Simulation summary

crystal & space group & case & method & remark & result \\
\hline
NaSr$_{3}$RuO$_{6}$ (sodium strontium ruthenium oxide) & R$\bar{3}$c & neutral vacant Na site, supercell of 44 atoms & PBEsol+DMFT & not the ground state & largest lasting moment of a d shell in the paramagnet 2.306 μB; largest instantaneous moment of a d shell 2.641 μB \\
AuHS & Aem2 & atomically thin sheet, 3-layer-thick film & r2SCAN & - & calculated smallest direct gap 2.485 eV \\
Eu-Hg compound EuHg$_{3}$ & - & film with its surfaces parallel to the (0001) planes, ~8 Å thick, outermost Eu replaced by Y & PBEsol & - & work function 4.19 eV \\
Ni-Ag-Cu-Al compound NiAgCu$_{2}$Al$_{6}$ & Cm & - & PBEsol & - & formation energy -0.25 eV/atom \\